| compound | symmetry | case | theory | electron work function [eV] |
|---|---|---|---|---|
| keithconnite (Pd20Te7) | - | (11-23) slab | r2SCAN+rVV10 | 4.80 |
| ordered Ag2Te0.5Se2.5 (112) surface | I4/m | - | r2SCAN+rVV10 | 5.22 |
| Ti8C2N3 | C2/m | (111) surface | r2SCAN meta-GGA | 3.36 |
| Fe6CoSi | P4/mmm | (312) surface | r2SCAN meta-GGA | 4.11 |
| V3Ti (001) surface | P4/nmm | - | r2SCAN meta-GGA | 3.69 |
| Ni2VP3 (010) surface | Pnma | without spin polarization | r2SCAN meta-GGA | 5.17 |
| ruthenium diboride (RuB2) | Pmmn | (110) slab | r2SCAN meta-GGA | 5.31 |
| Fe2CrAl | F-43m | (110) surface | r2SCAN meta-GGA | 4.76 |